DFT results

crystal & symmetry & method & bare intraband plasma frequency ħω_p [eV] & smallest principal Drude plasma energy ħω_p [eV] & energy of the lowest-lying plasmon [eV] & LSPR quality factor −ε′/ε″ (λ = 633 nm) & solar absorptance αs (opaque) [%] & visible light transmission (VLT) through a 10 nm film [%] \\
\hline
NiRuAl2 & P4/mmm & DFT-r2SCAN & 5.02 & 4.56 & 20.78 & 0.26 & 44 & 39 \\